First-principles data

Compound	Space group	Theory	Result
monoclinic Bi2Ag2Rb3Cs	Pm, no. 6	r2SCAN+rVV10	nearest neighbours (Ag–Bi) 2.77 Å; nearest neighbours (Rb–Bi) 3.75 Å; nearest neighbours (Rb–Rb) 3.81 Å; nearest neighbours (Cs–Rb) 3.82 Å
HfPd9Ga2	P4/mmm	r2SCAN	nearest neighbours (Pd–Ga) 2.70 Å; nearest neighbours (Pd–Pd) 2.74 Å; nearest neighbours (Hf–Pd) 2.79 Å